surface reaction WCl5_ad → WCl4_ad + Cl_ad on Si-terminated WSi2(112) (tetragonal phase) in the presence of 5.6 coadsorbed I per nm², 1.24 nm² surface supercell; optB88-vdW//rev-vdW-DF2 (remark: the same calculation in rev-vdW-DF2 missed its lab check on clean surfaces' barriers; the layer has a lower arrangement that the search missed; the surface itself rearranges; the layer rearranges into a higher form than its reference, and a lower one may exist; may include a further rebuilding of the surface; it binds differently on the clean surface); energy of the transition state less that on the clean surface, both relative to the gas: 2.38 eV